Calculated properties

r²SCAN run on V_In near the Al2O3/In0.5Ga0.5As(110) interface, 7.0 Å into the In0.5Ga0.5As from interface 2, the lower (110) face of In0.5Ga0.5As against Al2O3, at a site bonded to 4 As (remark: one site in one model; shallow levels aren't counted; the defect moves or rebonds away from this site) finished: stable charge state across the In0.5Ga0.5As band gap = 1 e